At the HSE06 + spin-orbit coupling level, Sc2Te3 [Fddd] shows an intrinsic carrier concentration n_i at room temperature of 7.1e+16 cm^-3, an intrinsic carrier concentration n_i at T = 600 K of 2.6e+18 cm^-3 and an intrinsic carrier concentration n_i at T = 900 K of 1.2e+19 cm^-3.
According to r²SCAN + spin-orbit coupling, ZrBeSi [P63/mmc] (remark: The undoped crystal's own electrons and holes change the coefficient by 10 μV/K or more up to 10²¹ per cm³ at 300 K, up to 10²¹ at 600 K and up to 10²¹ at 900 K, and the second set's often at heavier doping and lower temperature too. Those values, of which some even have their sign reversed, hang on the overlap, and on giving electrons and holes the same relaxation time. HSE06 gives these bands no gap) has an intrinsic carrier concentration n_i at room temperature of 3.7e+20 cm^-3, an intrinsic carrier concentration n_i at T = 600 K of 4.8e+20 cm^-3 and an intrinsic carrier concentration n_i at T = 900 K of 6.3e+20 cm^-3.
According to HSE06 + spin-orbit coupling, Ca2MgSbN [P4/mmm] has an intrinsic carrier concentration n_i at room temperature of 1.6e+18 cm^-3, an intrinsic carrier concentration n_i at T = 600 K of 7e+18 cm^-3 and an intrinsic carrier concentration n_i at T = 900 K of 1.5e+19 cm^-3.
According to HSE06 + spin-orbit coupling, InGaN2 [I-42d] has an intrinsic carrier concentration n_i at T = 900 K of 3.4e+15 cm^-3.
At the r²SCAN + spin-orbit coupling level, Ba5Sb3F [I4/mcm] (remark: The undoped crystal's own electrons and holes change the coefficient by 10 μV/K or more up to 10¹⁸ per cm³ at 900 K, and the second set's often at heavier doping and lower temperature too. Those values hang on the gap, and on giving electrons and holes the same relaxation time. r2SCAN usually makes a gap too narrow. HSE06 gives these bands a gap of 0.95 eV) shows an intrinsic carrier concentration n_i at T = 600 K of 2.6e+16 cm^-3 and an intrinsic carrier concentration n_i at T = 900 K of 8e+17 cm^-3.
At the r²SCAN + spin-orbit coupling level, Ag2GaAlO4 [I-4] (remark: The undoped crystal's own electrons and holes change the coefficient by 10 μV/K or more up to 10¹⁸ per cm³ at 600 K and up to 10¹⁹ at 900 K, and the second set's often at heavier doping and lower temperature too. Those values, of which some even have their sign reversed, hang on the gap, and on giving electrons and holes the same relaxation time. r2SCAN usually makes a gap too narrow. HSE06 gives these bands a gap of 1.95 eV) shows an intrinsic carrier concentration n_i at T = 600 K of 7.7e+16 cm^-3 and an intrinsic carrier concentration n_i at T = 900 K of 1.9e+18 cm^-3.
At the r²SCAN + spin-orbit coupling level, Al5C3N [P63mc] (remark: The undoped crystal's own electrons and holes change the coefficient by 10 μV/K or more up to 10¹⁸ per cm³ at 900 K, and the second set's often at heavier doping and lower temperature too. Those values hang on the gap, and on giving electrons and holes the same relaxation time. r2SCAN usually makes a gap too narrow. HSE06 gives these bands a gap of 1.62 eV) shows an intrinsic carrier concentration n_i at T = 600 K of 2.7e+15 cm^-3 and an intrinsic carrier concentration n_i at T = 900 K of 1.9e+17 cm^-3.
At the HSE06 + spin-orbit coupling level, ZnInPS [R3m] shows an intrinsic carrier concentration n_i at T = 900 K of 7.7e+14 cm^-3.